Calculated properties

compound, symmetry, case, functional, result
Ge7C, P-43m, -, PET-OMAD-S (machine-learned potential), formation energy 0.3 eV/atom
Mn2VB4, P1, -, r²SCAN, formation energy -0.5 eV/atom
KAgCO3, Pcca, "neutral vacancy on the C sublattice, 24-atom cell", WC, net spin moment of the cell 2 μB; largest spin moment on one atom 1.131 μB
KTiF2Cl2, P4/mmm, "neutral K interstitial, 24-atom cell, from the pure elements", GGA-PBEsol, formation energy -0.8 eV